Simulation summary

crystal, space group, case, method, remark, result
HfSeTe, P3m1, biaxially strained by +1% in the (0001) plane, r2SCAN+rVV10, -, atomic volume 28.5 Å³/atom
LaY4Ag, P4/mmm, -, DFT (PBEsol), -, single-crystal elastic constant C33 50.03 GPa; single-crystal elastic constant C44 33.71 GPa; orientationally averaged unscreened plasma frequency 3.259 eV; intraband plasma frequency ω_p (E ∥ ab) 3.602 eV; Drude plasma energy ħω_p along the c axis 2.431 eV; direction-averaged ρλ 14.52 10⁻¹⁶ Ω m²
tungsten indium gallium oxide W2InGaO8, Imm2, -, DFT (PBEsol), -, lowest Γ-point phonon frequency excluding acoustic modes (imaginary reported as negative) 85.21 cm-1
calcium tin arsenide Ca4SnAs, P4/mmm, -, r2SCAN meta-GGA, -, bulk resistivity at room temperature 51.6 μΩ·cm
Cu2CdSnSSe3, Cm, "+3% strain along the [010] axis, no transverse cell relaxation", MACE-MPA-0 (machine-learned potential), -, E_strained − E_unstrained 5.586 meV/atom; uniaxial stress (tension positive) 2.381 GPa
zinc hafnium oxide Zn2HfO4, Pbam, -, DSH, -, calculated band gap 5.54 eV
magnesium aluminum indium oxide Mg2Al3InO8, Cm, -, DFT (PBEsol), -, low-frequency dielectric constant 16.6
rubidium sodium zinc phosphide RbNaZn2P2, P-3m1, -, PET-OMat-S (machine-learned potential), -, ΔH_f -0.43 eV atom⁻¹
NbTa4, I4/mmm, -, r2SCAN meta-GGA, -, atomic volume 18.0 Å³/atom
Ti4ZnC2Sb, P-6m2, -, HSE06 hybrid DFT, -, calculated band gap 0.00 eV
TaIrRhZn, I-4m2, "+1.5% uniaxial strain along [001], other dimensions held", HSE06 hybrid DFT, -, electronic DOS in a window of about ±0.2 eV centered on the Fermi energy 0.241 states/eV per atom; average Fermi velocity 8.528 10⁵ m/s; E_strained − E_unstrained 3.693 meV/atom; uniaxial stress (tension positive) 5.304 GPa
Li2Sn2BrCl5, P1, -, MACE-MPA-0 (machine-learned potential), without LO-TO splitting, highest optical phonon frequency at Γ 278 cm-1